Computed values

Within revTPSS, tetragonal Ge2Mn in I4/mcm is found to have a magnetic moment per atom of 0.52 μB per atom. CaCu5-type Co5La was studied in DFT-LDA, where its magnetic moment per atom equals 1.14 μB per atom. Measurements on it find a saturation moment per atom of 1.22 μB. Within GGA-PBE, Bi2RuAlO6 in Fm-3m (remark: doubtful) is found to have a magnetic moment per atom of 0.07 μB per atom. Within rev-vdW-DF2, hexagonal MoReTe4 in P-6m2 is found to have a magnetic moment per atom of 0.07 μB per atom. FeCo2NiB4 in Pm (at 4 GPa) was studied in GGA-PBE, where its magnetic moment per atom equals 0.00 μB per atom. Within GGA-PBE, cubic ordered Mg0.5Cd0.5Ni2O4 in F-43m is found to have a magnetic moment per atom of 0.28 μB per atom. Within r²SCAN, tetragonal Cu2HgO4Sn in I-42m is found to have a magnetic moment per atom of 0.04 μB per atom. monoclinic CrF6FeNa2 in C2/m was studied in r²SCAN, where its magnetic moment per atom equals 0.77 μB per atom. monoclinic manganese phosphorus trisulfide in C2/m ([010]–[100] shear strain: +1.8%) was studied in GGA-PBE, where its magnetic moment per atom equals 0.00 μB per atom. Mn3SnN in P-4m2 was studied in PBE+U, where its magnetic moment per atom equals 0.00 μB per atom. Experimentally, Mn3SnN (perovskite, Pm-3m) has a saturation moment per atom of 0.396 μB (ferromagnetic, per Mn atom). Within GGA-PBE, rhombohedral BaFe2O6Ti in R3 (in the BaFe2HfO6 lattice) is found to have a magnetic moment per atom of 0.00 μB per atom. tetragonal HfN2V in P4/mmm was studied in GGA-PBEsol, where its magnetic moment per atom equals 0.21 μB per atom. Within revTPSS, orthorhombic CdMnTe2 in Pmmm ([010]–[100] shear strain: +3.6%) is found to have a magnetic moment per atom of 0.00 μB per atom. Within r²SCAN, ScBiTi2O6 in P4/mmm is found to have a magnetic moment per atom of 0.00 μB per atom. Within DFT-LDA, Fe3Co4Ni2Si3 in P-3m1 is found to have a magnetic moment per atom of 1.06 μB per atom. MnMoN2 in P-6m2 (at 9 GPa) was studied in HSEsol, where its magnetic moment per atom equals 0.00 μB per atom. orthorhombic CoFe6Ni in Amm2 was studied in SCAN, where its magnetic moment per atom equals 2.37 μB per atom. monoclinic CdMnSe2 in C2/m (+1% (010) biaxial strain) was studied in GGA-PBEsol, where its magnetic moment per atom equals 0.00 μB per atom. Within GGA-PBEsol, trigonal Co3Cu in P-3m1 (-0.75% (11-20) biaxial strain) is found to have a magnetic moment per atom of 1.16 μB per atom. Sr3Fe2O5 in Immm (-0.5% biaxial strain in the (001) plane) was studied in GGA-PBEsol (remark: doubtful), where its magnetic moment per atom equals 0.50 μB per atom. Mg3Cu5O8 in Pm was studied in GGA-PBEsol, where its magnetic moment per atom equals 0.14 μB per atom. Within GGA-PBEsol, monoclinic Fe3Li3Se4 in Cm ((001) in-plane biaxial strain of -4.5%, no out-of-plane cell relaxation) is found to have a magnetic moment per atom of 0.31 μB per atom. Within GGA-PBEsol, Ni4SiV3 in Pm is found to have a magnetic moment per atom of 0.17 μB per atom. Within GGA-PBEsol, trigonal CuFe8Ni3 in P-3m1 (at 4 GPa) is found to have a magnetic moment per atom of 1.75 μB per atom.